Simulation summary

At the r2SCAN level, a neutral Zn vacancy in ZrRhZnIn in F-43m (32-atom cell) shows a mean density of states in a window of roughly ±0.4 eV centred on EF of 0.482 states/eV per atom.
At the LDA level, a neutral O interstitial in TaPd6Al in P4/mmm (32-atom cell) shows a mean density of states in a window of roughly ±0.4 eV centred on EF of 0.331 states/eV per atom.
According to PBEsol, MgTi2Pt2CuZn2 in P-4m2, No. 115 has a mean density of states in a window of roughly ±0.4 eV centred on EF of 0.543 states/eV per atom.
According to PBEsol, a neutral Zn vacancy (8-fold site) in Mg5PtZn4 in P4/mmm (40-atom cell) has a mean density of states in a window of roughly ±0.4 eV centred on EF of 0.312 states/eV per atom.
At the BEEF-vdW level, MgYAlGe2 in P3m1, No. 156 shows a mean density of states in a window of roughly ±0.4 eV centred on EF of 0.163 states/eV per atom.
According to HSE12, HfPd5Si in Cmmm has a mean density of states in a window of roughly ±0.4 eV centred on EF of 0.179 states/eV per atom.
According to r2SCAN, a Va_Se⁰ center (site 4 of 4) in NbWMo2Se8 in Imm2, No. 44 (24-atom cell) (remark: doubtful: the average over energy may be far from the value at the Fermi level itself, and can even change the other way) has a mean density of states in a window of roughly ±0.4 eV centred on EF of 0.166 states/eV per atom.
According to PBEsol, an Ag_Ni center in Fe4NiAl5 in P4/mmm, No. 123 (1 in 4) has a mean density of states in a window of roughly ±0.4 eV centred on EF of 0.916 states/eV per atom, a spin polarisation in the vicinity of the Fermi level of -44.07 % and a largest on-site spin moment of 1.198 μB.
At the BEEF-vdW level, U2PtC2 in I4/mmm, No. 139 shows a mean density of states in a window of roughly ±0.4 eV centred on EF of 1.603 states/eV per atom, a spin polarisation in the vicinity of the Fermi level of 69.41 % and a largest on-site spin moment of 1.484 μB.
According to PBEsol, Ti3Ir4In in P4/mmm has a mean density of states in a window of roughly ±0.4 eV centred on EF of 0.645 states/eV per atom.
According to PBEsol, a H_i⁰ center in In6ReO12 in R-3, No. 148 (38-atom cell) has a mean density of states in a window of roughly ±0.4 eV centred on EF of 0.185 states/eV per atom, a spin polarisation in the vicinity of the Fermi level of 63.59 %, a net magnetic moment of the simulation cell (spin only) of 2.95 μB and a largest on-site spin moment of 0.905 μB.
According to HSE06, a Ni_Au center in HfAuIn in P-6m2, No. 187 (1 in 12) (remark: doubtful: the cells may differ in a second way, such as a distortion that only some of them made, so their differences needn't come from the stated change) has a mean density of states in a window of roughly ±0.4 eV centred on EF of 0.394 states/eV per atom.